Simulation summary

When disilicon carbide (P-3m1, No. 164) is calculated with GFN1-xTB (tight binding), the volume per atom is 16.0 Å³ per atom.